First-principles data

We ran r²SCAN on Ca13Zr2Ir2 [I4/mmm, #139] (wavelength: 633, thickness: 10) and found that its mean absorption of a small sphere in water from 400 to 700 nm is 48.7 μm² per μm³, its mean absorption of a small sphere in water from 700 to 1350 nm is 8.0 μm² per μm³ and its mean ε2 of the transitions between bands from 800 to 2500 nm is 31.0.
We ran r²SCAN on Sr4CdSi7 [P3m1, #156] and found that its energy of formation is -0.40 eV/atom.
We ran r²SCAN on LiPrZn2Al2 [Cmmm, #65] and found that its bulk modulus is 69 GPa.
We ran r2SCAN+rVV10 on a (1 0 0) slab of RbKPt [Pnma, #62] and found that its ionization energy is 2.36 eV.
When 1T-stannic selenide [P-3m1, #164] is calculated with vdW-DF-cx, the net moment is 0.00 μB/atom.
When Nd3Ni2TaO9 [P21/c] is calculated with r2SCAN+U (remark: 4f moments left out), the lead of parallel spins over the best other order is -50 meV per magnetic atom.
When NaLaFe6Pd2Sb24 [R-3, #148] is calculated with GGA-PBEsol, the energy of formation is -0.28 eV/atom.
When Fe3Co2Sn [P-3m1] is calculated with r²SCAN, the volume is 12.8 Å³/atom.
When MgAl2S4 [I-4] (wavelength: 248, thickness: 2000, diameter: 50, bias: 3, gap: HSE06, bands: semilocal) is calculated with a photodiode's simulation (drift-diffusion, with HSE06's gap and AMSET on r2SCAN's bands), the photodiode bandwidth is 3.74 GHz, the quantum efficiency at 248 nm is 99 %, the bandwidth-efficiency product is 3.71 GHz and the saturation current density is 172.8 A/cm².
We ran r2SCAN+rVV10 on CuCrSnS3 [Pnma, #62] and found that its bulk modulus is 51 GPa.
We ran r2SCAN+U, with HSE06's ε∞ on Na4Cu2TiSnO8 [P-1, #2] and found that its highest vibration at Γ, with the longitudinal shift is 655 cm⁻¹ and its static birefringence is 1.75.
We ran PBE0 on CsReO4 [Pnma] and found that its net moment is 0.00 μB/atom.
When AlB2P2N [P3m1, #156] is calculated with r²SCAN, the energy of formation is -0.79 eV/atom.
We ran r²SCAN on Sr7Sn3O2 [Cmmm, #65] and found that its volume is 28.4 Å³/atom.
We ran HSE06 on Be2AlPN4 [Pmn2_1, #31] and found that its calculated band gap is 6.50 eV.
When Ba2TiO4 (dibarium titanate) [P2_1/c, #14] (temperature: 300) is calculated with Boltzmann equation in PET-MAD, on a structure that the potential relaxed and DFT didn't, the mean lattice thermal conductivity at 300 K by the Boltzmann equation in a learned potential is 1.21 W/(m K), the lattice thermal conductivity in its best direction at 300 K by the Boltzmann equation in a learned potential is 1.45 W/(m K), the lattice thermal conductivity in its worst direction at 300 K by the Boltzmann equation in a learned potential is 1.07 W/(m K), the ratio of the best direction's lattice thermal conductivity to the worst's at 300 K by the Boltzmann equation in a learned potential is 1.34, the mean lattice thermal conductivity with one isotope of each element at 300 K by the Boltzmann equation in a learned potential is 1.22 W/(m K) and the mean width of the phonons, as a share of their frequency, at 300 K by the Boltzmann equation in a learned potential is 4.87 %.
We ran r2SCAN+rVV10 on PbPtSe3 [Cmcm] and found that its volume is 23.1 Å³/atom.
When Sr4PbO5 [I4, #79] is calculated with r²SCAN, the bulk modulus is 88 GPa.
We ran r²SCAN on Na5Al(PO4)2F2 [P-3, #147] and found that its bulk modulus is 75 GPa.
When rhombohedral KNbO3 [R3m] is calculated with r²SCAN, the electronic permittivity by r2SCAN is 4.88. In experiments on KNbO3 (Amm2), the electronic permittivity is 4.69.
We ran r2SCAN+rVV10 on Y2BiO2 [Cmce, #64] and found that its density is 6.95 g/cm³, its energy above competing phases is -67 meV/atom, its cohesive energy is 6.36 eV/atom and its states at Fermi level is 0.10 per eV per atom.
When a (0 0 1) slab of Na2BiNbO6 [P2_1/c, #14] is calculated with r²SCAN, the surface energy is 1.14 J/m2.
When CdZnSb4 [F222] (temperature: 600, bands: hse06, carriers: electrons, doping: 19) is calculated with perturbation theory (r2SCAN), the electronic permittivity, as AMSET was given it is 22.6.
We ran r²SCAN on a (1 0 0) slab of SrBi4Ta2O11Te [Pmc2_1, #26] and found that its ionization energy is 5.48 eV.